First-principles data

With DFT-PBEsol, we obtain for oxygen displaced off-center from the silicon lattice site in orthorhombic TiSi2 (Cmcm, no. 63) (the 4c Si site whose nearest neighbor is Si at 2.51 Å) (remark: not checked against measurements) a formation energy relative to that of O's most stable site (extreme Ti-rich limit, where a native defect costs no energy) of 0.32 eV, a formation energy relative to that of O's most stable site (extreme Si-rich limit, where a native defect costs no energy) of 1.70 eV and a formation energy relative to that of O's most stable site (chemical potentials midway between their two extremes) of 0.32 eV.